Simulation summary

Within r2SCAN+rVV10, perovskite BaZrO3 with 1 Mg for Zr and 2 Ta for Zr in 8 formula units (lowest arrangement found, stress-free, space group P4/mmm) (remark: not checked against measurements; its symmetry isn't settled) is found to have a mean Ba–X distance (X = bonded atom) of 2.933 Å, a minimum bond length around Ba of 2.852 Å, an effective number of nearest neighbors around Ba of 11.9, a largest Ba displacement magnitude u$_{max}$ from ideal positions of 0.10 Å, a mean Mg–X distance (X = bonded atom) of 2.139 Å and a minimum bond length around Mg of 2.066 Å.
Within r2SCAN+rVV10, perovskite BaTiO3 with 3 Nd for Ba and 3 Al for Ti in 8 formula units (one quasi-random cell, stress-free, space group P1) (remark: not checked against measurements) is found to have a mean Ba–X distance (X = bonded atom) of 2.799 Å, a minimum bond length around Ba of 2.698 Å, an effective number of nearest neighbors around Ba of 11.8, a largest Ba displacement magnitude u$_{max}$ from ideal positions of 0.06 Å, a mean Nd–X distance (X = bonded atom) of 2.654 Å and a minimum bond length around Nd of 2.472 Å.